Simulation summary

formula & symmetry & system & theory & remark & result \\
\hline
polar orthorhombic (Pca21) ZrO2 with Ta on 12.5% of the cation sites and compensating vacancies on 3.12% of the cation sites & - & stress-free, one quasi-random Zr27Ta4O64 cell, single domain, axis 1 the long one and 3 along the polarization as counted from fluorite & PBEsol & not checked against measurements & C$_{44}$ 73 GPa; C$_{55}$ 79 GPa; C$_{66}$ 113 GPa \\
NiCl2(10-14) with one added NiCl2 unit & - & reaction Ni* + 2 Cl* + 2 pyridine(g) → NiCl2(py)2(g) (py = pyridine) at the added Ni atom (originally bonded to 4 Cl), 1.44 nm² cell & RPBE//r2SCAN+rVV10 & not checked against measurements; a structure isn't fully relaxed; another spin state is close in energy; its electronic state is in doubt & overall reaction energy per atom removed -1.25 eV \\
the gas-phase reaction MoH2Cp2 + C6H5OH → MoH(OC6H5)Cp2 + H2 & - & second reactant: a molecular model of a phenolic hydroxyl; surface modeled: an oxidised carbon mask, or a resist & r2SCAN-D4//ωB97X-D3(BJ) & not checked against measurements & singlet TS enthalpy relative to isolated reactants (T = 298 K) 151.1 kJ/mol \\
amorphous SiBCN network in which 8% of the atoms are hydrogen (simulation cell Si$_{28}$B$_{24}$N$_{54}$C$_{8}$H$_{10}$) & - & reaction Si-C + NH3 → Si-NH2 + H-C of one molecule with one Si-C bond, a single typical 1.81 Å bond between the attacked Si (bound to 2 N, 2 C) and the leaving C (bound to 2 B, 2 Si, angles to the bond 81°, 104°, 132°) & r2SCAN on r2SCAN+rVV10 geometries & barely checked against measurements; the glass is a bond-switching model; other bonds change too; this glass's gap and easiest reactions may be those of defects; probably about 0.2 eV too low, to judge by coupled cluster on molecules; the attacked bond doesn't fully break & transition-state energy relative to the gas-phase molecule and pristine glass 3.46 eV; reaction barrier measured from the molecule's most stable state beside the bond 3.94 eV \\
intermetallic RhSn$_{2}$ & I4/mcm, #140 & structure optimized with r2SCAN & PBEsol + Boltzmann transport with a constant mean free path & the same calculation in r2SCAN missed its lab check & weak-field ordinary Hall coefficient at 295 K with the magnetic field along the a axis 2.04 ×10⁻¹⁰ m³/C; weak-field ordinary Hall constant at 295 K for a c-axis field (positive if hole-like) -2.12 ×10⁻¹⁰ m³/C; direction-averaged ordinary low-field Hall coefficient R$_{H}$ at 295 K (negative for electrons) 0.654 ×10⁻¹⁰ m³/C \\
otherwise hydrogen-covered silicon (110) surface & - & reaction I* + H* → HI(g) (recombinative desorption) at two top atoms that surface each other across a trough (Si-I and Ge-H), surface cell area 1.25 nm² & HSE06-D3(BJ)//r2SCAN+rVV10 & r2SCAN+rVV10 missed its lab check on barriers; no saddle was found & E$_{a}$ 3.06 eV \\
gaseous SnH2(OMe2) & - & name: (dimethyl ether)dihydridotin & binary-encounter-Bethe (BEB) theory on Hartree-Fock orbitals with an ωB97M-V threshold & not checked against measurements & total electron ionization cross section at 50 eV 12.1 Å²; total electron ionization cross section at 70 eV 12.4 Å²; total electron ionization cross section at 100 eV 11.7 Å²; total electron ionization cross section at 200 eV 8.99 Å²; total electron ionization cross section at 500 eV 5.17 Å²; total electron ionization cross section at 1000 eV 3.11 Å² \\
thermal ALD of WSi2 on Si-terminated tetragonal WSi2(112) from W(CH3)6, then SiH4, then H2 & - & doses: 10 Pa for 2 s then 100 Pa for 10 s then 100 Pa for 10 s, with 5 s purges & a mean-field microkinetic model on optB88-vdW//rev-vdW-DF2 (worse than guessing on published processes) & this model missed its lab check; growth from the precursor alone may be false; the model has no sink for the precursor's carbon, so any that stays limits growth; saturation is unsure, as dense layers rebuild the surface; no growth of WSi2, with solid SiC favoured; that may be false, as this functional puts deposition too far uphill; not yet steady & net growth per cycle (GPC) of Si at 200 °C 0.050 atoms/nm²; net growth per cycle (GPC) of W at 200 °C 0.025 atoms/nm² \\
outward diffusion of F at the Si-terminated CoSi2(111) surface & - & 2.0 F atoms/nm², from its most stable site up to 2.58 Å deep to that on the surface & r2SCAN+rVV10 on rescaled rev-vdW-DF2 geometries & not checked against measurements; the thin clean slab is slightly more stable with its upper planes slid; the saddle leads to a state with a displaced host atom & overall energy barrier without zero-point correction 1.08 eV \\
(0001) surface of LaF$_{3}$ & - & ligand transfer F* + HCl → Cl* + HF, which hands Cl to a top La atom (originally bonded to 9 F), surface unit cell of 1.33 nm² & RPBE//r2SCAN+rVV10 & not checked against measurements & adsorption energy of the unreacted molecule (negative = exothermic) -0.07 eV; ΔE (separated reactants → separated products) 0.06 eV; energy of the adsorbed products relative to the separated reactants, before desorption -0.15 eV; E$_{des}$ of the gaseous product 0.21 eV \\
MoSi2 & I4/mmm & free-standing 0.82 nm diameter [110] nanowire, 18 atoms per repeat, as Mo6Si12 & PBEsol + non-self-consistent spin-orbit coupling on rescaled r2SCAN geometries & functionals differ widely on its moments; its moments gain little, and may vanish with more k-points & electronic density of states at the Fermi energy, N(E$_{F}$) 0.629 states/(eV atom) \\
diamond cubic Si & Fd-3m & interstitial N, neutral, 1 unpaired electron, 1e20 defects/cm³ & PBEsol (partly with r2SCAN force constants) + T-matrix and Boltzmann transport & the same calculation in r2SCAN missed its lab check; leaves out scattering by the defect's spin or reorientation; from a small supercell, whose images affect the defect strongly & average rate of phonon scattering by defects at 1 THz from bond-stiffness changes alone 0.097 ns⁻¹; average rate of phonon scattering by defects at 1.5 THz from bond-stiffness changes alone 0.68 ns⁻¹; average rate of phonon scattering by defects at 2 THz from bond-stiffness changes alone 6.8 ns⁻¹; average rate of phonon scattering by defects at 3 THz from bond-stiffness changes alone 69 ns⁻¹; average rate of phonon scattering by defects at 4 THz from bond-stiffness changes alone 95 ns⁻¹; average rate of phonon scattering by defects at 6 THz from bond-stiffness changes alone 99 ns⁻¹ \\